DFT results

When the etch step (*O)3SiF + HCl(g) + H2O(g) → (*O)2SiClF + *OH + H2O(g) (HCl breaking the Si-O back bond, with H2O as the proton's relay) on amorphous SiO2 with 4.1 OH per nm² (at the Si that starts bonded to F at 1.58, O at 1.60, O at 1.61 and O at 1.63 Å, whose 1.63 Å bond breaks, 1.45 nm² cell) is calculated with rev-vdW-DF2//r2SCAN+rVV10 (remark: not checked against measurements; one patch of a glass that a learned potential made; one site of one small amorphous model; the reference surface relaxed to a lower form; the surface is metastable, as it has a lower form), the total adsorption energy of the two co-adsorbed reactants (negative for exothermic adsorption) is -0.98 eV, the reaction energy ΔE_r (free reactants → free products) is -0.69 eV, the E(separated products) − E(separated reactants) at the best site found is -0.74 eV, the reaction energy from separated reactants to adsorbed products is -1.49 eV and the E_des of the gaseous product is 0.80 eV.